Computed values

Na2ZrBr6 in Fm-3m was studied in PET-OMat-S (machine-learned potential), where its E_form equals -1.5 eV/atom.

Measurements on unstrained Ag (cubic, Fm-3m) find a resistivity of 1.59 μΩ cm (293 K). fcc silver (-1% uniaxial strain along [110]) was studied in r2SCAN meta-GGA, where its ρ(300 K) equals 2 μΩ-cm.

Hf2TiS4Se2 in Cm was studied in rVV10, where its volume equals 23 Å3/atom.

Co4GeSi in #123 (on the lattice of Pt4GeSi) was studied in PBEsol+SOC, where its total magnetic moment per atom equals 0.6 μ_B/atom.

Within DFT (PBEsol), Zn2PdNiAs2 in #115 is found to have a bulk elastic modulus of 123 GPa.

Sn2S3Se in #2 was studied in rVV10 (remark: without LO-TO splitting), where its highest optical phonon frequency at Γ equals 301 cm⁻¹.

Within r2SCAN meta-GGA, Hg4ZnMgSe4Te2 in #8 (at 8 GPa) is found to have a volume of 25 Å3/atom.

Within MACE-MPA-0 (machine-learned potential), Zn5SSe4 in #139 is found to have an arithmetic mean of the Voigt and Reuss shear moduli of 35.88 GPa, a Young's modulus E in the Hill approximation of 92.01 GPa, a stiffness matrix element C11 of 119.8 GPa, a stiffness matrix element C12 of 41.99 GPa, a stiffness matrix element C13 of 49.45 GPa and a stiffness matrix element C33 of 112.1 GPa.

Within HSE06 hybrid DFT, TaSi4C5 in Cm is found to have a computed bandgap of 0.0 eV.

Within r2SCAN meta-GGA, Hg5S4Te in #160 is found to have a theoretical density of 7.517 g/cc, a mean NN distance of 2.589 Å, a lattice constant a of 4.277 Å, a unit-cell edge length c of 52.65 Å and an average distance from the Hg site to its 4 nearest neighbors of 2.628 Å.

Within DFT (PBEsol), Mg2Cd3S3Te2 in R3m (-0.8% uniaxial strain along [11-20]) is found to have a lowest zone-centre optic mode frequency (negative when imaginary) of 23.00 cm⁻¹.

ZnCoAuHf in #216 was studied in PBEsol+SOC (remark: not the ground state), where its computed bandgap equals 0.0 eV.